Calculated properties

- zincblende SiGe [F-43m], Re substitutional on Si, an ordered alloy, charge +1, spin 1, about Td symmetry, nucleus: Ge with 3 Si at 2.41 Å and 1 Re at 2.46 Å, 2.46 Å from the atom with the most spin, mean of 4 alike: PBEsol on HSE06 geometries (remark: another electronic state than HSE06's; not a gapped ground state in this method; the isotropic part lacks core polarization) ⁷³Ge isotropic HF parameter a 5.12 MHz, b(⁷³Ge) (hyperfine tensor with A∥ = a + 2b) 0.32 MHz
- Ge, substitutional Cd, at the measured lattice, charge 0, spin 1, about C3v symmetry, nucleus: Ge with 3 Ge at 2.41 to 2.44 Å and 1 Cd at 2.57 Å, with the most spin, mean of 3 alike: DD-PBE0 on HSE06 geometries (remark: probably depends on the cell's size; sensitive to the k-mesh; the isotropic part lacks core polarization) ⁷³Ge isotropic HF parameter a -7.50 MHz, b(⁷³Ge) (hyperfine tensor with A∥ = a + 2b) -3.76 MHz
- tetragonal GeO2, Cu substitutional on Ge, charge -2, spin 1/2, about C2h symmetry, nucleus: Ge with 6 O at 1.83 to 1.96 Å, 3.38 Å from the atom with the most spin, mean of 2 alike: DD-PBE0 on HSE06 geometries (remark: the isotropic part lacks core polarization) ⁷³Ge isotropic HF parameter a -2.22 MHz, b(⁷³Ge) (hyperfine tensor with A∥ = a + 2b) -0.19 MHz